Calculations on Rh substituting for Ta in ferroelectric LiTaO3 (R3c) (1 in 8) with DFT (r2SCAN) yield an a-axis length of 5.122 Å, a lattice constant c of 13.76 Å, an average bond length at the dopant site (6 nearest neighbors) of 1.966 Å and a relative variation of the volume per atom of -1.034 %. With DFT (r2SCAN), we obtain for substitutional Ca on the Sr site in Ba2O6SrTe (R-3, #148) (1-in-4 replacement) an a-axis length of 6.070 Å, a lattice constant c of 14.72 Å, an average bond length at the dopant site (6 nearest neighbors) of 2.330 Å and a relative variation of the volume per atom of -1.583 %.